First-principles data

With r2SCAN+D3(BJ), we obtain for O2 Se1 (Pmc21) (under biaxial strain of -0.75% in the (100) plane) an onset of strong absorption (10 per μm) of 4.454 eV, a reflectance at 589 nm of 13.82 %, a refractive index at 589 nm of 2.184, an extinction coefficient at 589 nm of 0.000, a refractive index at 193 nm of 2.284 and an extinction coefficient at 193 nm of 1.377. As measured, unstrained O2 Se1 (P42/mbc) has a refractive index of 1.76 (at 589 nm).

With r²SCAN, we obtain for Ca1 Cu2 Se2 (P-3m1) an electron effective mass of 0.15 m_e.

Calculations on Hf2 S4 Se2 Sn1 (P3m1) with rev-vdW-DF2 yield a formation energy of -1.22 eV/atom.

With GGA-PBEsol, we obtain for Ta3Rh5 (Cmmm) a volume of 15.0 Å³/atom.